DFT results

crystal	space group	system	functional	remark	result
CsNiI3	P63/mmc	-	r2SCAN+U+rVV10	-	298 K rms displacement ⟨u_c²⟩^(1/2) of cesium atoms 0.210 Å; Cs RMS displacement ⊥ c at 298 K 0.174 Å; 298 K rms displacement ⟨u_c²⟩^(1/2) of nickel atoms 0.144 Å; Ni RMS displacement ⊥ c at 298 K 0.135 Å; 298 K rms displacement ⟨u_c²⟩^(1/2) of iodine atoms 0.157 Å; I RMS displacement ⊥ c at 298 K 0.145 Å
α-copper indium diselenide	-	Se 3d level, reference: 2H-NbSe2, in space group 194	r²SCAN	-	binding energy below the Fermi energy 54.21 eV; shift in binding energy 1.11 eV; ΔBE (initial-state contribution) 0.84 eV; screening contribution to the core-level shift 0.27 eV
strontium lanthanum aluminate (SrLaAlO4)	I4mm	-	r²SCAN	signs depend on the cell's orientation	nonlinear optical coefficient d33 3.39 pm/V; nonlinear optical coefficient d31 -2.29 pm/V
BiRuO4	Pc	temperature: 300 K	r²SCAN	-	median vg of heat-carrying phonons along the direction of lowest κ 1.2 km/s; median lifetime of heat-carrying phonons along the direction of lowest thermal conductivity 4.4 ps
cyclopentadienylzirconium tribromide (ZrC5H5Br3)	P-1	n-type conduction	r2SCAN with spin–orbit coupling	The electrons are so heavy that they may hop rather than move in bands, which the calculation assumes	thermopower at 600 K for a doping level of 1e+18 cm⁻³ -784 μV/K; thermopower at 600 K for a doping level of 1e+19 cm⁻³ -585 μV/K; thermopower at 600 K for a doping level of 1e+20 cm⁻³ -386 μV/K; thermopower at 600 K for a doping level of 1e+21 cm⁻³ -182 μV/K
Zn2OSe	I-42d	n-type conduction	r2SCAN with spin–orbit coupling	-	(S²σ/τ)_max at T = 300 K 1.5 ×10¹⁰ W/(m K² s); (S²σ/τ)_max at T = 600 K 4.0 ×10¹⁰ W/(m K² s); (S²σ/τ)_max at T = 900 K 7.2 ×10¹⁰ W/(m K² s)
oxide argyrodite Li6O(PO4)Br	-	-	r²SCAN	-	Kurtz–Perry effective second-harmonic generation coefficient dKP 0.12 pm/V; max. d_SHG (all polarizations parallel) 0.16 pm/V; refractive index n 1.653; Miller's rule coefficient Δ 0.022 pm/V
Ho2HfS5	Pnma	-	r²SCAN	-	Ho-projected ⟨ωph⟩ 103 cm⁻¹; Hf-projected ⟨ωph⟩ 122 cm⁻¹; S-projected ⟨ωph⟩ 254 cm⁻¹
K2NaVF6	R-3m	-	HSE	-	electronic part of the relative permittivity (εel) 2.04; refractive index n 1.43; birefringence 0.003; reflectivity below the band gap 0.031; electronic polarizability 8.76 Å³ per formula unit
KSbO2	C2/c	temperature: 300 K	r²SCAN	-	wavenumber below which modes carry 50% of the heat in a polycrystal with 100 nm grains 51 cm⁻¹; wavenumber below which modes carry 90% of the heat in a polycrystal with 100 nm grains 370 cm⁻¹
half-Heusler TaCoSn	F-43m	holes	r2SCAN with spin–orbit coupling	The undoped crystal's own electrons and holes change the coefficient by 10 μV/K or more up to 10¹⁸ per cm³ at 900 K, and the second set's often at heavier doping and lower temperature too. Those values hang on the gap, and on giving electrons and holes the same relaxation time. HSE06 gives these bands a gap of 1.44 eV	thermopower at 300 K for a doping level of 1e+18 cm⁻³ 724 μV/K; thermopower at 300 K for a doping level of 1e+19 cm⁻³ 526 μV/K; thermopower at 300 K for a doping level of 1e+20 cm⁻³ 329 μV/K; thermopower at 300 K for a doping level of 1e+21 cm⁻³ 153 μV/K
Sr2Pd3Ag	R-3m	-	r²SCAN	-	phonon energy ħω below which 50% of the resistivity ρ(77 K) arises 10 meV